{"formula": "La2Sn5", "sg": "P2/m", "case": "neutral Sn vacancy (site 2 of 6), 28-atom cell", "xc": "r2SCAN", "DOS within ~0.4 eV of E_F [states/eV per atom]": 0.509}
{"formula": "TiNbO4", "sg": "#8", "case": "neutral O vacancy defect (Vac_O) (site 7 of 9), supercell of 36 atoms", "xc": "HSE06", "remark": "doubtful: the average over energy may be far from the value at the Fermi level itself, and can even change the other way", "DOS within ~0.4 eV of E_F [states/eV per atom]": 0.274}
{"formula": "ZrMoN2", "sg": "#148", "xc": "optB88-vdW", "DOS within ~0.4 eV of E_F [states/eV per atom]": 0.328}
{"formula": "W2Ir3Co3", "sg": "#38", "case": "Ag incorporated on the Ir sublattice (Ag_Ir) (site 1 of 2), 1 of 12 replaced", "xc": "r2SCAN", "DOS within ~0.4 eV of E_F [states/eV per atom]": 0.553, "spin polarisation of the electronic states near the Fermi level [%]": 7.76, "net spin magnetisation per cell [μ_B]": 12.71, "largest local spin magnetic moment μ_spin [μ_B]": 1.558}
{"formula": "Ca2RhPt3Si4", "sg": "#21", "case": "As incorporated on the Si sublattice (As_Si) (site 3 of 3), 1 of 12 replaced", "xc": "r2SCAN+rVV10", "DOS within ~0.4 eV of E_F [states/eV per atom]": 0.365}
{"formula": "LaRh2P2", "sg": "#67", "case": "Hf incorporated on the La sublattice (Hf_La), 1 of 6 replaced", "xc": "r2SCAN", "DOS within ~0.4 eV of E_F [states/eV per atom]": 0.478}
{"formula": "In3GaP2Sb2", "sg": "#6", "case": "neutral Sb vacancy defect (Vac_Sb) (next to 1 Ga and 3 In), supercell of 32 atoms", "xc": "r2SCAN", "DOS within ~0.4 eV of E_F [states/eV per atom]": 0.129}
{"formula": "Mg5Pd", "sg": "#157", "case": "Pt incorporated on the Pd sublattice (Pt_Pd), 1 of 12 replaced", "xc": "LDA", "DOS within ~0.4 eV of E_F [states/eV per atom]": 0.386}